AlScBa$_3$O$_6$ in I4mm, #107 / PBEsol / energy relative to the ordered Cmcm structure 42.54 meV per atom